Computed values

TiSi (Pnma), I trapped at a vacancy of Ti by r2SCAN+rVV10 on rescaled r2SCAN geometries (remark: not checked against measurements; the lowest interstitial has a host atom off its site, which may take a high barrier to reach; in the undisturbed crystal it would dissolve less, bind to vacancies much more strongly and perhaps move faster; the small cell strains the interstitial, raising its energy) -> log10 of the vacancy concentration per host atom required to trap 50% of the I at 100 °C -74.1, log10 of the vacancy concentration per host atom required to trap 50% of the I at 400 °C -41.0, log10 of the vacancy concentration per host atom required to trap 50% of the I at 800 °C -25.6